DFT results

ilmenite-type ZnSiO₃, Pt at the Zn position (PtZn), 12.5% Pt doping
functional: r2SCAN+rVV10
total magnetization of the cell: 2 Bohr magnetons
largest on-site spin moment: 1.284 Bohr magnetons